Calculated properties

Q: What does r2SCAN+rVV10//rev-vdW-DF2 give for the reaction Ti(CH3)2Cp2* → Ti(CH3)2(Cp)* + (Cp)* on Si/Ti-terminated C54-TiSi2(131) (axes a < b < c) (remark: the same calculation in rev-vdW-DF2 missed its lab check; only an estimate, as no saddle converged)?
A: The energy barrier for the surface reaction from the adsorbed initial state is 1.24 eV and the transition-state energy relative to the gas-phase reactant is -0.76 eV.

Task: estimate the HSE06 on r2SCAN geometries result for a Ga atom (bonded to 4 O at 1.82 to 1.92 Å) in amorphous oxide of Ga and Zn in the atomic ratio 1:5 (undefected host, quenched structure no. 7) (remark: such values missed their lab check; a learned potential made the glass).
Answer: ⁷¹Ga NMR quadrupolar coupling parameter C_Q 29.6 MHz

Task: estimate the transition-state theory on HSE06-D3(BJ)//r2SCAN+rVV10 with a CCSD(T) cluster correction result for the etch step (*C)3CF + HF(g) → (*C)2CF2 + *CH (HF breaking the C-C back bond) on F-passivated diamond(111), one F on each top C atom (A_cell = 0.88 nm²) (remark: r2SCAN+rVV10 missed its lab check on barriers).
Answer: log10(r/s⁻¹) for barrier crossing per vacant site from the gas at 1 Torr and 25 °C -176.2, log10(r/s⁻¹) for barrier crossing per vacant site from the gas at 1 Torr and 250 °C -99.6 and log10(r/s⁻¹) for barrier crossing per vacant site from the gas at 1 Torr and 600 °C -58.7

Q: What does DFT-HSE06 give for an aluminum interstitial (Alᵢ) in orthorhombic Sb₂Se₃ (remark: a lower state may be missing; this method missed its lab check)?
A: The transition level ε(+1/+3) measured from the VBM is 0.74 eV and the transition level ε(+1/+3) measured down from the CBM is 0.70 eV.

Task: estimate the rev-vdW-DF2//r2SCAN+rVV10 result for the etch step (*Ge)2(*GeH)GeH + HCl(g) → (*Ge)2GeHCl + *GeH2 (HCl breaking the Ge-Ge dimer bond) on Ge(100)-2×1 with the dangling bond of every dimer atom saturated by one H (A_cell = 1.28 nm²) (remark: r2SCAN+rVV10 missed its lab check on barriers; a lower path may exist).
Answer: E(TS) − E(adsorbed reactants) 1.28 eV and effective barrier (largest energy rise from an earlier to a later state along the pathway) 1.28 eV

Q: What does PBE0-D3(BJ)/SMD//B3LYP-D4 give for the wet-etch step in which aqueous OH⁻ breaks the Ge-Si bond of the SiGe cluster model GeH₂(SiH₃)-SiH₃ (with 4 extra water molecules treated explicitly, 1 mol L⁻¹ etchant, direct pathway involving no adduct) (remark: this method missed its lab check; ωB97M-V's barriers for Ge and SiGe are far above those from measured etch rates)?
A: The ΔG‡ at 25 °C (maximum rise in G from the reactants or any prior minimum) is 122.9 kJ/mol and the log10 of the Eyring rate constant per bond (s⁻¹) at 25 °C and 1 M etchant is -8.7.

Q: What does DFT-r2SCAN give for a Ga atom (bonded to 4 O; to 5 O without the defect; 3.49 Å from the defect) at an O vacancy (charge +2; the missing O was bonded to 2 In and 2 Ga; nearest metals Ga at 2.1 Å, In at 2.3 Å, Ga at 2.4 Å, In at 2.7 Å and Ga at 3.3 Å) in amorphous In-Ga-Zn oxide (In:Ga:Zn = 2:3:1) (remark: not checked against measurements; a learned potential made the glass; without the cell's charged background, about 0.2 eV higher per unit of positive charge; with the core hole its sign may differ)?
A: The initial-state Ga 1s binding energy relative to the average for gallium in the defect-free film is 0.49 eV and the Ga 1s BE shift (initial state only, same atom, defective minus pristine) is 0.15 eV.

Q: What does DFT-r2SCAN give for an extra H atom in amorphous W36Si14N50 (mean over cells, without zero-point energy) (remark: not checked against measurements; for H in metallic glasses such barriers are mostly above the measured ones; a learned potential made the glass)?
A: The permeability activation energy E_Φ per atom referenced to H₂(g) is 1.23 eV.

Q: What does HSE06 on r2SCAN geometries give for F_i at the As core of the full 60° dislocation in gallium arsenide GaAs (F4̄3m, #216) (Burgers vector 1/2⟨110⟩, line along ⟨110⟩, glide plane (111), core structure: glide set, with a 5/7 ring and a single period, one defect per 16.0 Å of line) (remark: the same calculation in r2SCAN missed its lab check in Si; includes the potential of a charged line, which depends on the cell)?
A: The dislocation binding energy with the Fermi level at the middle of the band gap, positive if attractive, defect charge -1 in the bulk and +1 at the dislocation core is 0.83 eV and the defect–dislocation interaction energy at defect charge q = -1, with attraction counted as positive is 0.49 eV.

Task: estimate the r2SCAN+rVV10 result for the clean Ag(111) surface after uptake of 13.9 F atoms/nm² (0.86 nm² slab cell) (remark: a rebuilt layer, which a real surface needn't reach; this method missed its lab check on level shifts).
Answer: WF 5.57 eV and change in work function from the unmodified surface 1.07 eV

Task: estimate the DD-PBE0 on HSE06 geometries result for Sc on Hf's site next to interstitial Cu in monoclinic HfO2 (P21/c) (charge -1, spin 1/2, about C1 symmetry, nucleus: O with 4 Hf at 2.12 to 2.30 Å, 2.9 Å from the atom with the most spin) (remark: this charge is never the stable one).
Answer: a_iso(¹⁷O) -14.4 MHz, axial component of the ¹⁷O hyperfine tensor, (A∥ − A_iso)/2 -7.47 MHz, ¹⁷O quadrupole coupling constant -0.45 MHz and Voronoi spin population of the atom 0.067 electrons

Task: estimate the DFT-r2SCAN result for an In atom (bonded to 5 O; 3.26 Å from the defect) at interstitial H (charge -1; as H on metal; nearest metals In at 1.7 Å, In at 2.5 Å, In at 3.1 Å, In at 3.3 Å and In at 3.4 Å) in amorphous In-Zn oxide (In:Zn = 5:1) (remark: such values missed their lab check, which had only other elements; a learned potential made the glass; usually not the lowest form at this charge; includes a lasting rearrangement of the glass).
Answer: C_Q (e²qQ/h) of ¹¹⁵In -205 MHz and asymmetry η_Q of the quadrupole coupling tensor 0.15

Task: estimate the DFT-r2SCAN result for the titanium aluminum carbide Ti₂AlC (P6₃/mmc, #194) (MAX-phase structure under uniaxial tensile stress along [101̄0], lateral and shear stresses relaxed to zero) (remark: this method missed its lab check; in r2SCAN an instability sets in before the peak).
Answer: theoretical tensile strength, taken at the first true-stress peak 30.3 GPa and normalised ideal strength σ_id/E 0.100

Task: estimate the DFT-r2SCAN result for interstitial B at the metastable form of the coincidence interface of RuAl(110) with O-terminated α-quartz SiO2(0001) (most stable interstitial site that displaces no host atom, one solute atom per 1.26 nm², matched at 10:6 surface cells, rotated by 0°, SiO2 strained by 1.1% and -1%) (remark: not checked against measurements; an idealized interface, with no sites tried inside the SiO2; the partner has distorted; the clean interface may be only metastable; it's nearly two separate defects in one place; may depend strongly on the coverage; may not be fully relaxed; the host has moments that may be an artifact; the interface was relaxed in a higher electronic state).
Answer: ΔE for moving the solute from an interstitial site in bulk RuAl to the segregation site (negative = downhill) -1.59 eV

Q: What does DFT-r2SCAN give for an O atom (bonded to 4 Ga at 1.94 to 2.01 Å) in amorphous mixed oxide of indium, gallium and zinc in the atomic proportions 1:4:1 (undefected host, quenched structure no. 7) (remark: such values missed their lab check; a learned potential made the glass)?
A: The C_Q(¹⁷O) is -1.54 MHz and the asymmetry η_Q of the quadrupole coupling tensor is 0.77.

Q: What does RPBE//r2SCAN+rVV10 give for the reaction Cl(g) → Cl(surface) on initially bare Ru(10-10), after adsorbing 13.1 Cl per nm² (0.92 nm² cell) (remark: r2SCAN+rVV10 missed its lab check; a rebuilt layer, which a real surface needn't reach; r2SCAN+rVV10's magnetism here may be an artefact)?
A: The mean energy change of the reaction on going from zero to this coverage is -2.56 eV.